- H/Ge(001)-(2×1), H-covered everywhere but the reaction site, reaction GeH2* → Ge* + H2(g) (elimination from an adsorbed fragment; the group's H leaves with one of its own H atoms) bridging neighbouring atoms of two dimers in one row (Ge and Ge), surface supercell of 2.56 nm²: transition-state theory on rev-vdW-DF2//r2SCAN+rVV10 (remark: not checked against measurements) log₁₀ of the first-order rate constant for barrier crossing at 300 °C, in s⁻¹ 1.9, log₁₀ of the first-order rate constant for barrier crossing at 400 °C, in s⁻¹ 3.7, log₁₀ of the first-order rate constant for barrier crossing at 500 °C, in s⁻¹ 5.0
- bare W(110), band of the symmetric W-N stretch of N bonded to two C and two W (mixed with the motion of the slab's own bonds; one mode per cell) at the reacting site after the step SiMe3(NMe2) → SiMe3* + NMe2*, 1.1 nm² cell: PBEsol (remark: not checked against measurements; the product may have lower forms) IR intensity per cell with the field normal to the surface 0.9 km/mol
- antiferrodistortive strontium titanate, Os substitutional on Ti, charge 0, spin 1, about C1 symmetry, nucleus: O with 1 Os at 1.93 Å, 1 Ti at 2.04 Å and 2 Sr at 2.68 Å, 1.93 Å from the atom with the most spin: DD-PBE0 on HSE06 geometries (remark: some of the distortion may be the host's own) isotropic hyperfine parameter a for ¹⁷O -3.69 MHz, axial component of the ¹⁷O hyperfine tensor, (A∥ − A_iso)/2 6.90 MHz, oxygen-17 quadrupole coupling constant (QCC) -3.29 MHz, spin density integrated over the atom's Voronoi cell 0.177 electrons
- F-covered monoclinic HfO₂(-111), 18.3 F atoms/nm², reaction Hf* + 4 F* + NH3(g) → Hf vacancy + HfF4(NH3)(g) at a top Hf atom (originally bonded to 6 F; already out on the surface, 6.3 Å from its lattice site), with surface reconstruction, 1.31 nm² surface cell: RPBE//r2SCAN+rVV10 (remark: not checked against measurements; the surface has many rebuilt forms, and lower ones may exist; the surface is metastable, as it has a lower form) overall reaction energy per atom removed 0.17 eV
- a-InZnO (In:Zn = 1:3), O atom (bonded to 1 In and 3 Zn; 2.97 Å from the defect) at an O vacancy with one H 4.1 Å away (charge -1; as H on metal; the missing O was bonded to 1 In and 3 Zn; the metals nearest to the vacant site are In at 1.4 Å, Zn at 1.8 Å, Zn at 2.1 Å, Zn at 2.7 Å and Zn at 3.3 Å): r2SCAN (remark: not checked against measurements; a learned potential made the glass; it may ionize in a larger cell; metals trap two of the electrons, and in HSE06 such forms are almost never as stable as charge +1; without the cell's charged background, about 0.2 eV higher per unit of positive charge; with the core hole its sign may differ) initial-state O 1s core-level shift (CLS) from the mean O binding energy in the defect-free film -0.14 eV, change in the atom's initial-state O 1s binding energy on introducing the defect -0.11 eV
- a-InZnO (In:Zn = 5:1), O atom (bonded to 3 In; 2.92 Å from the defect) at an O vacancy (charge +2; the missing O was bonded to 2 In and 2 Zn; nearest metals Zn at 2.3 Å, In at 2.4 Å, In at 2.4 Å, Zn at 2.7 Å and In at 3.8 Å): r2SCAN (remark: not checked against measurements; a learned potential made the glass; without the cell's charged background, about 0.2 eV higher per unit of positive charge; with the core hole its sign may differ) initial-state O 1s core-level shift (CLS) from the mean O binding energy in the defect-free film -0.15 eV, change in the atom's initial-state O 1s binding energy on introducing the defect 0.34 eV
- silicon (Si), Au–O complex (Au_Si–Oᵢ), spin-polarized, total moment 0 μB at charge state +1 and 1 μB at charge state 0: DD-r2SCAN (remark: from an extrapolated curve; such barriers missed their lab check, and real ones can be far lower) height of the crossing point above the initial-state minimum in the configuration coordinate diagram, electron capture at q = +1 1.63 eV
- gas-phase oxidative addition Ru(PhEt) + HF → RuH(PhEt)F, PhEt: ethylbenzene: transition-state theory with Eckart tunneling on r2SCAN-D4//ωB97X-D3(BJ) (ωB97X-V for some structures) (remark: the same calculation in ωB97M-V missed its lab check on rates; needs a change of spin, so may be far slower; may be far slower at low pressure; a path in another spin may be far faster) log10(k_∞/cm³ molecule⁻¹ s⁻¹) at 100 °C on the triplet surface -11.5, log10(k_∞/cm³ molecule⁻¹ s⁻¹) at 200 °C on the triplet surface -11.7, log10(k_∞/cm³ molecule⁻¹ s⁻¹) at 300 °C on the triplet surface -11.8, log10(k_∞/cm³ molecule⁻¹ s⁻¹) at 400 °C on the triplet surface -11.8
- adatom of vanadium on free-standing monolayer 2H-WS2: HSE06 (remark: such sites, shapes and spins missed their lab check) total spin magnetization for charge state -1 6 Bohr magnetons, separation between the V atom and its closest neighbour, S, for q = -1 2.33 Å, z(V) − z(outer atomic plane), charge state q = -1 1.43 Å, net atomic charge of V from Bader analysis, charge state -1 0.70 e
- a-InGaO (In:Ga = 1:1), O atom (neighbours Ga at 1.85 Å (which has 4 O), In at 2.00 Å (5 O), In at 2.03 Å (5 O); 2.68 Å from the defect) at an O vacancy holding one H (charge +1; as H on metal; the missing O was bonded to 3 In and 1 Ga; nearest metals Ga at 1.9 Å, In at 2.3 Å, In at 2.6 Å, In at 2.7 Å and Ga at 3.6 Å): LAK on r2SCAN geometries (remark: such values missed their lab check; a learned potential made the glass) NQCC C_Q for ¹⁷O 4.96 MHz, EFG asymmetry parameter η 0.41
- ferroelectric o-phase (Pca21) Hf₀.₅Zr₀.₅O₂ (001) layer between two grounded Mo (110) contacts, 8 cation planes thick, ordered alloy, bcc Mo strained to fit the film, abrupt single-domain model, polarization counted from cubic fluorite, with 1/2 O removed for each outermost cation at its top interface, at the bottom electrode: PBEsol on r2SCAN+rVV10 geometries (remark: the same calculation in r2SCAN+rVV10 missed its lab check; includes any change in the interface's bonding) n-type SBH difference between polarization states (away from minus toward the electrode) 0.00 eV
- an O vacancy near the interface of amorphous La2O3 on amorphous HfO2, 5.4 Å into the amorphous HfO2 from interface 1, at a site bonded to 3 Hf: HSE06 (remark: one site in one model; this method missed its lab check) isotropic hyperfine coupling constant A_iso of the 177Hf nucleus with the most spin density, charge state +1 97.3 MHz
- oxidation of Si(SiH₃)₂F-SiH₃ (a cluster analogue of silicon) at its Si-Si linkage by H₂O₂ plus NH₃ in aqueous media, 3 extra explicit H2O, preassociated etchant at 1 mol/L, multistep oxidation: r2SCAN-D4/SMD//B3LYP-D4 (remark: this method missed its lab check; the change with temperature is unreliable) log10 of the reaction rate per bond in 1/s from the Eyring equation at 80 °C with the preassociated etchant complex at 1 M 7.8
- a-InZnO (In:Zn = 2:1), O atom (bonded to 3 In and 1 Zn at 2.04 to 2.21 Å), sample 8, generated by quenching, no defect introduced: HSE06 on r2SCAN geometries (remark: such values missed their lab check; a learned potential made the glass) NQCC C_Q for ¹⁷O -2.53 MHz
- beta-silicon nitride (P6₃/m), Zn in an interstitial position, uncharged defects, mean over crystal directions: HSE06 (partly with r2SCAN force constants) + T-matrix and Boltzmann transport (remark: the same calculation in r2SCAN missed its lab check; this method makes the pure crystal's conductivity far too high; a defect's relative effect may be much too large; rough, as an atom is too loosely held to be harmonic) defect density threshold for 10% suppression of κ_ph at T = 300 K 9.8e+18 per cm³, defect density threshold for 50% suppression of κ_ph at T = 300 K 1.5e+20 per cm³
- amorphous In-Ga-Zn oxide (In:Ga:Zn = 3:1:1), Ga atom (bonded to 4 O at 1.85 to 1.91 Å), defect-free, quenched sample 8: r2SCAN (remark: such values missed their lab check; a learned potential made the glass; the sign means little, as η is near 1) ⁷¹Ga QCC (C_Q) -14.6 MHz, EFG asymmetry parameter η 0.98
- rutile germanium dioxide (P4₂/mnm), Y substitutional on Ge, charge +1, spin 1, about C2v symmetry, nucleus: Ge with 6 O at 1.88 to 1.92 Å, 4.3 Å from the atom with the most spin, mean of 4 alike: DD-PBE0 on HSE06 geometries ⁷³Ge quadrupolar coupling constant 16.6 MHz, spin density integrated over the atom's Voronoi cell 0.000 electrons
- adsorbed SiH₂Br on the silicon-terminated (210) surface of HfSi (indexed with b < c < a): RPBE//rev-vdW-DF2 (remark: the same calculation in rev-vdW-DF2 missed its lab check) energy of formation from SiH₄(g), HBr(g) and H₂(g) -1.37 eV
- α-alumina, Ti in an interstitial position: r2SCAN r_min(Ti–O), charge state q = -2 2.12 Å
- polar orthorhombic (Pca21) ZrO₂ with Ho on 12.5% of the cation sites and compensating vacancies on 3.12% of the O sites, 0 GPa, Zr₂₈Ho₄O₆₂ quasirandom supercell, single configuration, single domain, 1-axis on the long axis, 3-axis on the polarization vector as defined from cubic fluorite: HSE06 (remark: not checked against measurements; a more distorted form of the stress-free polar phase is lower) elastic tensor component C44 73 GPa, elastic tensor component C55 64 GPa, elastic tensor component C66 97 GPa
- clean β-Ga₂O₃(010) surface, etch step *Ga + *OH + HF(g) → *Ga-F + H2O(g) (HF turning OH into H2O; once the site has reacted with 1 HF), in-plane cell area of 1.37 nm²: r2SCAN+rVV10 (remark: the surface is metastable, as it has a lower form; charges from the smooth valence density) atoms-in-molecules charge on the reacting oxygen atom in the transition structure -1.32 e, atoms-in-molecules charge on the reacting fluorine atom in the transition structure -0.77 e, atoms-in-molecules charge on the reacting hydrogen atom in the transition structure 0.75 e
- CO₂/GaN(0001) with OH and H₂O on the top-layer Ga atoms in a 3:1 ratio, coverage 0.95 per nm², reacted: CHO3 (with OH from the surface, on Ga): ωB97M-V//r2SCAN+rVV10 (remark: not checked against measurements; the slab has an unscreened polarization field; the surface is metastable, as it has a lower form; other products may be lower) ΔE_ads, reactive, from the gas phase (exothermic < 0) -0.46 eV
- (La, Nb) co-doped monoclinic HfO₂ (P21/c) with 6.25% La and 6.25% Nb on the cation sites, on a (001) polar-phase template at 0% epitaxial strain, in its own energetically favored orientation, one Hf₂₈La₂Nb₂O₆₄ quasirandom configuration: r2SCAN+rVV10 (remark: not checked against measurements) relative energy with respect to the ferroelectric Pca2_1 film -17.7 meV per formula unit
- Rh(111) with no preadsorbed species, band of the scissor of CH2 bonded to C and Zn (one mode per cell) at the reacting site after the step ZnEt2 → ZnEt* + Et*, simulation cell of 1.0 nm²: r2SCAN+rVV10 (remark: not checked against measurements; the product may have lower forms) IR intensity per cell with the field normal to the surface 0.4 km/mol